First-principles data

Within optB88-vdW on rev-vdW-DF2 geometries, an ordered monolayer of the phosphonic acid C12H24F3O3P (R-PO(OH)2 → RPO3H* + ½ H2, R = 12,12,12-trifluorododecyl) on clean Ni(111) (1-molecule cell, 3.21 molecules/nm²) (remark: this kind of calculation missed its lab check; such changes were mostly too negative; noisy by about 0.05 eV) is found to have a change in work function after coating (Δφ) of -0.73 eV.
An ordered monolayer of the phosphonic acid C2H7O3P (R-PO(OH)2 → RPO3H* + ½ H2, R = ethyl) on clean Pt(111) (1-molecule cell, 3.75 molecules/nm²) was studied in rev-vdW-DF2 (remark: this kind of calculation missed its lab check; such changes were mostly too negative), where its change in work function after coating (Δφ) equals -1.78 eV.
Within r2SCAN+rVV10 on rev-vdW-DF2 geometries, an ordered monolayer of the phosphonic acid C8H19O3P (R-PO(OH)2 → RPO3* + H2, R = octyl) on clean Ir(111) (1-molecule cell, 5.24 molecules/nm²) (remark: this kind of calculation missed its lab check; such changes were mostly too negative) is found to have a change in work function after coating (Δφ) of -1.94 eV.